Simulation summary

formula & system & theory & remark & defect level (+2/0) above E$_{V}$ of a-In$_{2}$O$_{3}$ [eV] & trap level (+2/0) below E$_{C}$ of a-In$_{2}$O$_{3}$ [eV] & defect level (+2/0) above E$_{V}$ of a-HfO$_{2}$ [eV] & trap level (+2/0) below E$_{C}$ of a-HfO$_{2}$ [eV] \\
\hline
vacant O site near the boundary between non-crystalline HfO$_{2}$ and non-crystalline In$_{2}$O$_{3}$ & 0.5 Å from interface 2 in a-In$_{2}$O$_{3}$, coordinated by 1 Hf and 2 In & hybrid DFT (HSE06) & one site in one model; one charge is only metastable; the glass itself may hold the carrier; a nearby site is lower; a lower state of another sort isn't counted; not converged with the cell's size; a lower structure may be missing; this method missed its lab check & 2.82 & -0.79 & 2.83 & 2.72 \\